Calculated properties

carbon at a Σ13 (431)[-111] symmetrical tilt grain boundary in body-centered cubic tungsten, interstitial dopant, areal concentration 0.98×10¹⁸ m⁻²
functional: LAK + Landauer transport
remark: the same calculation in r2SCAN missed its lab check on pure metals' clean boundaries; the functionals differ widely on the added resistance; may not be converged
impurity-induced excess boundary resistance (resistance × area): -0.14 fΩ m²
resistance-area product: 1.76 fΩ m²
average electron reflection coefficient: 55.9 %
Landauer–Büttiker conductance per unit area: 0.3171 ×10¹⁵ S/m²

gaseous Ni(OH)(dmamp)⁺, cation of: (1-dimethylamino-2-methyl-2-propoxo)(hydroxo)nickel
functional: ωB97M-V//ωB97X-D3(BJ)
spin multiplicity of the ground state: 2

extra Mo atom in low-density amorphous SiO2, net charge 0, mean of the cells
functional: r2SCAN meta-GGA
remark: the glass is a bond-switching model
Bader charge on the molybdenum (Mo) atom before migration: 0.93 e
total magnetic moment in the initial state of migration: 4 μ_B
shortest interatomic distance to Mo in the initial state of migration: 1.98 Å
strain energy of the amorphous host at the initial state of the hop: 5.33 eV

La2O3(0001) (hexagonal phase, clean surface), O atom (bonded to C, and to La of the surface; accepting an H bond from O) of intact adsorbed hexafluoroacetylacetone (enol), adsorbed at an areal density of 0.83/nm²
functional: HSE06 ΔSCF on r2SCAN+rVV10 geometries
remark: its lab check passed, but had no case like this; the substrate's O line converged slowly; a little less sure, as it converged slowly
ΔBE(O 1s) vs. the substrate peak: 2.80 eV

AlN(10-10) with every surface Al capped by one NH2 and every surface N by one H, reaction N-H* + SiH2(NEt2)2 → N-SiH2(NEt2)* + HNEt2 (first ligand exchange), 0.93 nm² supercell
functional: HSE06-D3(BJ)//r2SCAN+rVV10
calculated thin-slab band gap including surface states before the reaction: 4.89 eV
energy of the slab's highest occupied state with respect to vacuum prior to reaction: -5.95 eV
slab LUMO energy relative to vacuum before the reaction step: -1.06 eV
calculated thin-slab band gap including surface states after the reaction and removal of any gaseous product: 4.63 eV
vacuum-referenced highest occupied level of the reacted slab once any volatile product has desorbed: -5.68 eV
lowest unoccupied energy level of the product slab with respect to vacuum, without any gaseous by-product: -1.05 eV

Zr-O bond breaking by acid hydrolysis (H3O⁺, aqueous) in the Zr(OH)3-OZr(OH)3 cluster model of ZrO2, explicit solvation by 6 extra waters, 1 molar etchant, hydrolytic mechanism
functional: ωB97M-V/SMD//B3LYP-D4
remark: this method missed its lab check; includes the metal's uptake of water; the metal may hold too few waters; forms with a further bridge, which can be much lower, were left out
electronic energy change on forming the reactant complex from the isolated reactants: -221.1 kJ/mol
electronic energy of the transition state relative to the separated reactants (Zr-O forms and Zr-O breaks): -159.5 kJ/mol
electronic energy ΔE of the product complex referenced to the free reactants: -184.8 kJ/mol

InGaZnO4 (P2/m), Zn on Ga's site next to a vacancy of Ga, with its cations ordered, net spin 4 μB at charge +2 and 3 μB at charge +1
functional: DD-r2SCAN
remark: the same atoms are lower as another defect; such values missed their lab check
E_em for electron capture at q = +2 (vertical, if radiative): 2.01 eV
vertical optical ionization energy, hole to the valence band, initial charge state +2: 2.07 eV

Si40O70 model of amorphous SiOₓ with x = 1.75, one triplet O2 molecule, at one cell's bottleneck, in a ring of 7 Si and 6 O atoms, centred 2.16 Å from the nearest atom of the undisturbed glass, closest contact O to O 2.48 Å, at the transition state
functional: r2SCAN+rVV10
remark: the glass is a bond-switching model; the search can miss sites where the gas takes an electron or reacts
ω_harm of the guest (highest mode, fixed host): 1600 cm⁻¹
harmonic wavenumber ν̃ of the 2nd highest guest mode in a rigid glass matrix: 270 cm⁻¹
3rd highest guest harmonic frequency in the frozen-host approximation: 230 cm⁻¹
4th highest harmonic vibrational wavenumber of the guest in the rigid glass: 210 cm⁻¹
5th highest harmonic vibrational wavenumber of the guest in the rigid glass: 180 cm⁻¹

palladium silicide (Pd2Si) (P-62m, no. 189), structure type Fe2P, tensile axis ∥ [0001], other σ_ij = 0
functional: r2SCAN meta-GGA
remark: past the first instability in r2SCAN
interatomic distance of the most elongated Pd-Si neighbor pair at 12.5% strain in tension: 2.552 Å
interatomic distance of the most elongated Pd-Si neighbor pair at 15% strain in tension: 2.579 Å
interatomic distance of the most elongated Pd-Si neighbor pair at 17.5% strain in tension: 2.607 Å
interatomic distance of the most elongated Pd-Si neighbor pair at 20% strain in tension: 2.637 Å
interatomic distance of the most elongated Pd-Si neighbor pair at 22.5% strain in tension: 2.667 Å
interatomic distance of the most elongated Pd-Si neighbor pair at 25% strain in tension: 2.698 Å

reaction HCl + Hf(OH)3(NH2) → NH3 + HfCl(OH)3 in aqueous solution, pure water as a continuum only, non-dissociated solutes at 1 mol/L
functional: DLPNO-CCSD(T)/CBS//B3LYP-D4 plus ωB97M-V/SMD solvation
remark: checked against only a few measurements
Gibbs free energy change for the reaction at 25 °C: -113.3 kJ/mol

Ta(NMe2)5 adsorbed on bare In0.5Ga0.5As(110), intact molecule, surface coverage 0.51 nm^-2
functional: ωB97M-V//r2SCAN+rVV10
remark: the same calculation in r2SCAN+rVV10 missed its lab check; the alloy is an ordered stand-in
adsorption energy E_ads (negative = exothermic): -1.56 eV

the aqueous cleavage of the Si-N bond of SiF3-NHSiH3 (a cluster model of silicon nitride) by water, 4 further explicit waters, in pure water, associative path
functional: r2SCAN-D4/SMD//B3LYP-D4
remark: this method missed its lab check; the change with temperature is unreliable; rough, as its top isn't a saddle; ωB97M-V's Si-N barriers are far below those from measured etch rates
log10(k_Eyring/s⁻¹) per bond at 80 °C in pure water: 8.4
log10(k_Eyring/s⁻¹) per bond at 160 °C in pure water: 7.6

Al(C2H5)2F/RuAl(110) with mixed Al/Ru termination
functional: rev-vdW-DF2
remark: this method missed its lab check
E_ads (negative if bound): -2.05 eV
ΔE_form (ref. Al(s), CH4(g), HF(g), H2(g)): -0.53 eV

CH3CH(CH3)OH adsorbed on Mo(110) with a precoverage of 4.5 N(CH3)2 nm⁻², surface cell area 1.12 nm²
functional: rev-vdW-DF2
net Bader charge of the adsorbate: -0.01 e
change in work function due to adsorption: -0.36 eV
highest harmonic vibrational frequency of the adsorbate: 3655 cm⁻¹

clean anatase-TiO2(101) slab, surface Ti atom (bonded to 5 O, and to Cl of the adsorbate; 0.7 Å below the adsorbate-free surface's top heavy atom; one of 2 alike) beside intact adsorbed AlCl3, adsorbed at an areal density of 0.86/nm²
functional: r2SCAN ΔSCF on r2SCAN+rVV10 geometries
remark: its lab check passed, but had no case like this; less sure for a transition metal in a compound
ΔBE(Ti 2p3/2) vs. the substrate peak: -0.05 eV
ΔBE_initial(Ti 2p3/2) vs. substrate peak: -0.20 eV
final-state component of the Ti 2p3/2 CLS (referenced to the substrate line): 0.15 eV

a-SiO2 (4.1 OH/nm²), band of the C-C stretch of CH bonded to two C and Hf (2 modes per cell) at the reacting site after the step O-H* + (O)2Hf(C5H5)(NMe2)* → (O)3Hf(C5H5)* + HNMe2 (earlier: HfCp(NMe2)3 binds at O-H and loses NMe2 as HNMe2, then the grafted group loses NMe2 as HNMe2 to another O-H), cell area 1.5 nm²
functional: DFT (PBEsol)
remark: one small patch, and a learned potential made the glass; the product may have lower forms
average length of the stretching bonds: 1.419 Å

monoclinic HfO2 (P21/c), Lu on Hf's site next to W on Hf's site, charge -1, spin 1, about C1 symmetry, nucleus: Hf with 7 O at 2.00 to 2.28 Å, 3.39 Å from the atom with the most spin
functional: HSE06 hybrid DFT
remark: hardly checked against measurements for such a metal; the isotropic part lacks core polarization
hafnium-177 hyperfine interaction tensor eigenvalue closest to zero: 3.52 MHz
¹⁷⁷Hf HFC principal value A_ii (second largest in magnitude): 3.99 MHz
¹⁷⁷Hf A-tensor eigenvalue of largest magnitude: 4.94 MHz

freestanding (101)-oriented tetragonal Hf0.5Zr0.5O2 (P42/nmc) thin film with a thickness of 2 cation layers, 4 O replaced (2 F for each) per 45 Å² surface cell per side, layer-by-layer Hf/Zr ordering, indices of the 3.6 × 3.6 × 5.2 Å bulk cell
functional: r2SCAN+rVV10
remark: not checked against measurements; the film left that phase as it relaxed, and what it became depends on the search
mean bond length of F bound to 1 cation (at the face with the lower vacuum level): 1.88 Å
mean Bader charge of F bound to 1 cation (at the face with the lower vacuum level): -0.64 e
average metal–fluorine bond distance for F bonded to 2 cations on the side with the lower vacuum level: 2.12 Å
mean Bader partial charge of F with cation coordination number 2 at the lower-vacuum-level termination: -0.74 e
average metal–fluorine bond distance for F bonded to 3 cations on the side with the lower vacuum level: 2.27 Å
mean Bader partial charge of F with cation coordination number 3 at the lower-vacuum-level termination: -0.78 e

Si-I, substitutional arsenic atom complexed with the chlorine interstitial, net magnetization 1 μB (q = +1), 0 μB (q = 0), metastable geometry for q = 0
functional: HSE06 hybrid DFT
remark: one charge is never the lowest (negative U); such values missed their lab check
Franck–Condon shift d_FC in charge state +1, from the geometry of charge state 0: 0.29 eV
Franck–Condon shift d_FC in charge state 0, from the geometry of charge state +1: 0.22 eV

diffusion of the pair of substitutional Ti and a vacancy on Al sites in bulk L12 Al3Sc
functional: DFT (PBEsol)
remark: not checked against measurements; not relaxed in its magnetic state
migration energy barrier: 1.09 eV

single Se atom on free-standing 1L h-BN with a 21.8° 5–7 tilt grain boundary and N–N bonds, the two faces of the relaxed defect are inequivalent, one labelled upper
functional: transition-state theory on RPBE-D3(0) on r2SCAN+rVV10 geometries
remark: not checked against measurements; bonds of the sheet break open; the atom probably desorbs more easily than it passes; rough, by a factor of ten or more; no tunnelling
log10 of the penetration rate constant in s⁻¹ from the landing site when arriving from above, 25 °C: -49.6
log10 of the penetration rate constant in s⁻¹ from the landing site when arriving from above, 400 °C: -15.0

the reaction SiH3N(CH3)2* → N(CH3)2* + SiH3* on Ru/Si-terminated CsCl-type RuSi(110) precovered with 6.2 CO per nm², 0.97 nm² cell
functional: r2SCAN+rVV10//rev-vdW-DF2
remark: the same calculation in rev-vdW-DF2 missed its lab check on clean surfaces' barriers; the surface itself rearranges; an adsorbed state may be short-lived; no saddle was found on the path
maximum energy along the proposed reaction path, relative to the adsorbed reactant: 0.61 eV

Sn-doped t-ZrO2 (P42/nmc, 6.25% Sn on cation sites), polar-phase (001) in-plane lattice, ε_∥ = 0%, this phase in its lowest-energy epitaxial orientation, single quasirandom Zr30Sn2O64 supercell
functional: DFT-LDA
remark: not checked against measurements
tr(ε_∞)/3: 5.51

silicon vacancy near the interface of SiO2 with the two polar faces of 4H-SiC in model 3, Si-terminated (0001) 4H-SiC/SiO2 interface 1, site 3.2 Å from it on the 4H-SiC side, bonded to 4 C
functional: HSE06 hybrid DFT
remark: one site in one model; this method missed its lab check
thermodynamic transition level ε(-1/-2) relative to the 4H-SiC valence band maximum: 1.97 eV
E_CBM − ε(-1/-2) in 4H-SiC: 1.16 eV
ε(-1/-2) − E_VBM, a-SiO2: 4.45 eV
(-1/-2) charge transition level below the CBM of amorphous SiO2: 3.02 eV
thermodynamic transition level ε(-2/-3) relative to the 4H-SiC valence band maximum: 2.80 eV
E_CBM − ε(-2/-3) in 4H-SiC: 0.34 eV

α-In2Se3-structured GaInSe2Te monolayer ordered Se-Ga-Te-In-Se from its bottom face, fixed-lattice homogeneous switching, polar form whose fourfold metal lies below
functional: r2SCAN+rVV10
remark: not checked against measurements; rough, as the gap is nearly or fully closed; the gap closes away from the polar form, so it's sensitive to the k-mesh
switching barrier, polar → reversed form: 293.02 meV per 5-atom cell
ΔE_sw back from the reversed form: 3.64 meV per 5-atom cell

gaseous FeCpEt(CO)2, name: dicarbonyl(cyclopentadienyl)(ethyl)iron
functional: binary-encounter-Bethe (BEB) theory on G0W0 levels//ωB97X-D3(BJ)
remark: not checked against measurements
total ionization cross section at an incident electron energy of 50 eV: 25.5 Å²
total ionization cross section at an incident electron energy of 70 eV: 27.6 Å²
total ionization cross section at an incident electron energy of 100 eV: 27.6 Å²
total ionization cross section at an incident electron energy of 200 eV: 23.0 Å²
total ionization cross section at an incident electron energy of 500 eV: 14.1 Å²
total ionization cross section at an incident electron energy of 1000 eV: 8.71 Å²

perovskite CaTiO3 with 2 Na for Ca and 2 Nb for Ti in 8 formula units, one quasi-random cell, stress-free, space group P1, pseudocubic axes a ≤ b ≤ c
functional: PBEsol on r2SCAN+rVV10 geometries
remark: not checked against measurements
⟨Z*_aa⟩ of O: -3.08 e
mean O BEC along b: -3.05 e
mean O Born charge Z* parallel to the c axis: -2.95 e

a single Co adatom on Ta(110) with Ru in a quarter of its top layer
functional: r2SCAN+rVV10
remark: the added element's arrangement is assumed
nearest-neighbor Ta distance at the saddle point of the minimum-barrier hop: 2.42 Å
height above the topmost atom of the clean surface at the saddle point of the lowest-barrier hop: 1.92 Å
Bader charge in the transition state (TS) of the easiest hop: -0.36 e
absolute Hirshfeld spin moment of the adatom at the saddle point of the easiest hop: 1.88 μ_B

gaseous [AlF3]2, name: aluminium trifluoride dimer
functional: G0W0@ωB97X-D3(BJ)//ωB97X-D3(BJ)
remark: not checked against measurements
IE of occupied level 8, numbered from the top with degenerate levels merged: 20.7 eV
IE of occupied level 9, numbered from the top with degenerate levels merged: 37.2 eV
IE of occupied level 10, numbered from the top with degenerate levels merged: 39.3 eV
IE of occupied level 11, numbered from the top with degenerate levels merged: 40.2 eV

substitutional Fe–S vacancy complex, with Fe at the W site, in freestanding monolayer 2H-WS2
functional: HSE06 hybrid DFT
remark: a charge is only barely stable; such values missed their lab check
(0/1+) thermodynamic transition level above the valence band edge: 0.14 eV
(0/1+) thermodynamic transition level below the conduction band edge: 2.22 eV
Fermi-level position of the +1/0 charge-state transition, with the vacuum level as zero: -5.97 eV

zincblende GaP, phosphorus-site tin, charge -1, atom: P with 4 Ga at 2.33 to 2.36 Å, 3.9 Å from the defect
functional: HSE06 ΔSCF on r2SCAN geometries
remark: such values missed their lab check, which had only other elements; one k-point can split like atoms by about 0.3 eV
P 2p binding energy shift with respect to the pristine bulk: -0.33 eV

Al(N(CH3)2)I2 adsorbed on Al/Cu-terminated η2-CuAl(001) (axes b < c < a)
functional: optB88-vdW//rev-vdW-DF2
remark: the same calculation in rev-vdW-DF2 missed its lab check on binding energies
G_ads (harmonic), 10 Pa, 200 °C: -1.40 eV
G_ads (harmonic), 10 Pa, 300 °C: -1.10 eV
G_ads (harmonic), 10 Pa, 400 °C: -0.81 eV